the isolated neutral Ti–W diatomic system (lowest electronic state found, head-on collision, by centre-of-mass energy) was studied in scalar-relativistic MP2 (remark: not checked against measurements; lacks spin-orbit coupling, which matters here; far from CCSD(T), as second order isn't enough), where its internuclear separation at closest approach for E = 1 eV equals 1.499 Å, its internuclear separation at closest approach for E = 3 eV equals 1.463 Å, its internuclear separation at closest approach for E = 10 eV equals 1.377 Å and its internuclear separation at closest approach for E = 30 eV equals 1.240 Å.

Within vdW-DF2, SiMe3(NEt2) adsorbed on bare θ-TaN(0001), ending in Ta (coverage 1.12 per nm², intact) (remark: the same calculation in r2SCAN+rVV10 missed its lab check; the surface is metastable, as it has a lower form; at best metastable, as a reacted form is lower in r2SCAN+rVV10) is found to have an adsorption energy E_ads (negative = exothermic) of -0.53 eV.

Within rev-vdW-DF2//r²SCAN+rVV10, the reaction benzotriazole → C6H4N3* + H* (by N-H scission) on bare Mo(110) (1.12 nm² cell) (remark: r2SCAN+rVV10 missed its lab check on barriers) is found to have an Ea from the adsorbed state of 0.94 eV and an apparent activation energy relative to the separated reactants of -2.78 eV.

A Ti_Hf center in polar orthorhombic hafnium dioxide (space group Pca2_1) (net spin 1 μB at charge +1 and 0 μB at charge 0) was studied in DD-r²SCAN (remark: the same atoms are lower as another defect; from an extrapolated curve; such values missed their lab check), where its ΔE_rel at q = +1, initial geometry q = 0 equals 1.23 eV and its Huang-Rhys parameter for charge state +1, from the relaxed geometry of charge state 0 equals 37.

Within DD-PBE0, interstitial H in amorphous In-Ga-Zn oxide (In:Ga:Zn = 2:1:2) (Fermi level at the conduction band minimum, against ½H2) (remark: a learned potential made the glass; not checked against measurements) is found to have a standard deviation over samples of the formation energy at the most stable site, charge +1 of 0.15 eV and a std. dev. over samples of E_form at the lowest-energy site (charge -1, hydride sites only at charge -1) of 0.17 eV.

an isolated pair of neutral Si and Y atoms (lowest electronic state found) was studied in scalar-relativistic r²SCAN, where its E_HOMO at R = 1.8 Å equals -3.54 eV, its E_HOMO at R = 2 Å equals -3.93 eV and its E_HOMO at R = 2.2 Å equals -3.67 eV.

The band of the bend of SiH bonded to three Si (2 modes per cell) at the reacting site before the step Si-H* + Si(nPr)(OMe)3 → Si-Si(nPr)(OMe)2* + MeOH on H–Si(100)(2×1) with one Si–H bond per dimer atom (1.2 nm² cell) was studied in rev-vdW-DF2, where its harmonic vibrational frequency (intensity-weighted average) equals 592 cm-1.

Within LAK on r²SCAN geometries, an In atom (neighbours O at 2.09, 2.15, 2.21 and 2.32 Å; nearest metal Ga at 3.00 Å; 2.01 Å from the defect) with the most spin in its sphere at an O vacancy (charge +1; the missing O was bonded to 2 In and 1 Ga; nearest metals In at 2.0 Å, In at 2.2 Å, Ga at 2.8 Å, Zn at 3.8 Å and Zn at 4.0 Å) in low-density a-InGaZnO4 (ρ = 5.53 g/cm³) (remark: a learned potential made the glass; this form is never the stable one in HSE06) is found to have a site-projected s spin magnetisation (PAW sphere) of 0.122 electrons, an on-site p spin magnetisation within the PAW radius of 0.082 electrons and a d-orbital spin population in the atom's PAW sphere of 0.003 electrons.

Within r²SCAN ΔSCF, a Pt_Zr center in monoclinic zirconium oxide (space group P2_1/c) (charge 0, atom: Pt with 6 O at 1.98 to 2.14 Å, part of the defect) (remark: such values missed their lab check, which had only other elements) is found to have a Pt 4f XPS chemical shift vs. Pt on the Zr site (q = -2) of 2.88 eV, a Pt 4f BE shift due to initial-state effects, relative to the Pt-on-Zr defect at q = -2 of 3.14 eV and a final-state screening term in ΔEB(Pt 4f) relative to Pt_Zr(q = -2) of -0.26 eV.

Within r²SCAN+rVV10, a free-standing (010) film of 6 cation layers cut from monoclinic (P21/c) Hf0.5Zr0.5O2 (Hf and Zr in alternate planes, with 1 HCl taken up on each face per 27 Å² cell) (remark: not checked against measurements; sensitive to the arrangement of H) is found to have an expansion (+) or contraction (−) of the 1–2 cation layer spacing relative to bulk (numbering starts at the face with the higher vacuum level) of 0.0 %, an expansion (+) or contraction (−) of the 2–3 cation layer spacing relative to bulk (numbering starts at the face with the higher vacuum level) of 0.3 %, an expansion (+) or contraction (−) of the 3–4 cation layer spacing relative to bulk (numbering starts at the face with the higher vacuum level) of -0.2 %, an expansion (+) or contraction (−) of the 4–5 cation layer spacing relative to bulk (numbering starts at the face with the higher vacuum level) of 0.3 % and an expansion (+) or contraction (−) of the 5–6 cation layer spacing relative to bulk (numbering starts at the face with the higher vacuum level) of 0.1 %.

Cl on As's site in zinc-blende GaAs (space group F-43m) (neutral, Cl relaxed off the site, 1e20 defects/cm³) was studied in r²SCAN + T-matrix and Boltzmann transport (remark: this method missed its lab check; rough, as an atom is too loosely held to be harmonic), where its mean rate of pure mass-difference scattering of phonons by defects at 0.5 THz equals 0.0034 ns⁻¹, its mean rate of pure mass-difference scattering of phonons by defects at 1 THz equals 0.060 ns⁻¹, its mean rate of pure mass-difference scattering of phonons by defects at 1.5 THz equals 0.38 ns⁻¹, its mean rate of pure mass-difference scattering of phonons by defects at 2 THz equals 2.2 ns⁻¹, its mean rate of pure mass-difference scattering of phonons by defects at 3 THz equals 8.2 ns⁻¹ and its mean rate of pure mass-difference scattering of phonons by defects at 4 THz equals 2.7 ns⁻¹.

The reaction O-H* + O-BCl2* → (O)2BCl* + HCl (later ligand exchange; following O-H* + BCl3 → O-BCl2* + HCl; the grafted B is bonded to one O and one OH of the surface) on amorphous SiO2 with 4.1 OH per nm² (1.45 nm² cell) was studied in transition-state theory on ωB97M-V//r²SCAN+rVV10 with a CCSD(T) cluster correction (remark: r2SCAN+rVV10 missed its lab check on barriers; one patch of a glass that a learned potential made), where its log10(k/s⁻¹) at 100 °C equals 4.5, its log10(k/s⁻¹) at 200 °C equals 6.3, its log10(k/s⁻¹) at 300 °C equals 7.4 and its log10(k/s⁻¹) at 400 °C equals 8.2.

The reaction SiH3CH3(g) → SiH2CH3* + H* (dissociative adsorption) at the two atoms of one dimer (bare Si and bare Si) on clean Si(001)-2x1, one P in the nearest non-bonded like site of the top layer (2.36 nm² cell) was studied in transition-state theory on HSE06-D3(BJ)//r²SCAN+rVV10 (remark: r2SCAN+rVV10 missed its lab check on barriers), where its log₁₀ of the rate of crossing the barrier from the gas, per free site, in s⁻¹, at p = 1 Torr and T = 400 °C equals 4.1, its log₁₀ of the rate of crossing the barrier from the gas, per free site, in s⁻¹, at p = 1 Torr and T = 600 °C equals 3.6, its log₁₀ of the rate of crossing the barrier from the gas, per free site, in s⁻¹, at p = 1 Torr and T = 800 °C equals 3.3, its log₁₀ of the rate of crossing the barrier from the gas, per free site, in s⁻¹, at p = 1 Torr and T = 1000 °C equals 3.2, its log10 k (s⁻¹) for barrier crossing from the adsorbed state, 400 °C equals 9.5 and its log10 k (s⁻¹) for barrier crossing from the adsorbed state, 600 °C equals 10.1.

gaseous RuCpMe (name: (cyclopentadienyl)(methyl)ruthenium) was studied in CCSD(T)//ωB97X-D3(BJ) (remark: not checked against measurements), where its vertical ionization potential equals 7.30 eV, its adiabatic ionisation potential (AIP) equals 7.01 eV and its EA_v equals 0.27 eV.

Within ωB97X-D3(BJ), gaseous Rh(acac)(CO)⁻ (doublet, anion of: (acetylacetonato)(carbonyl)rhodium) is found to have a distance from the Rh centre to the nearest ligand O atom of 2.161 Å, a longest centre–ligand distance r_max(Rh–O) of 2.330 Å, a distance from the rhodium centre to a ligand carbon atom of 1.792 Å, a min ∠C-Rh-O of 107 deg, a largest angle subtended at Rh by C and O of 171 deg and an O–Rh–O angle of 83 deg.

CO* on Ni/Si-terminated NiSi(111) (1.16 nm² cell) was studied in r²SCAN+rVV10//rev-vdW-DF2 (remark: not checked against measurements), where its mean adsorption energy per adsorbate at 0.9 per nm² (negative values mean binding) equals -1.31 eV, its mean adsorption energy per adsorbate at 3.5 per nm² (negative values mean binding) equals -1.44 eV, its mean adsorption energy per adsorbate at 5.2 per nm² (negative values mean binding) equals -1.43 eV, its mean adsorption energy per adsorbate at 6.9 per nm² (negative values mean binding) equals -1.23 eV, its mean adsorption energy per adsorbate at 8.6 per nm² (negative values mean binding) equals -1.10 eV and its mean adsorption energy per adsorbate at 10.4 per nm² (negative values mean binding) equals -0.95 eV.